Computed values

Task: estimate the HSE06-D3(BJ)//r²SCAN+rVV10 result for the etch step (*O)3Si(OCH3) + HF(g) + H2O(g) → (*O)2SiF(OCH3) + *OH + H2O(g) (HF breaking the Si-O back bond, with H2O as the proton's relay) on (101) α-cristobalite SiO2 bearing 4.9 OCH3 groups per nm² (1.63 nm² cell).
Answer: calculated energy gap E_g of the thin slab with its surface states prior to the reaction 6.95 eV, pre-reaction highest occupied energy level of the slab with respect to vacuum -7.59 eV, lowest unoccupied orbital energy of the initial slab on the absolute vacuum scale -0.64 eV and calculated E_g of the thin slab at the TS, surface states included 6.63 eV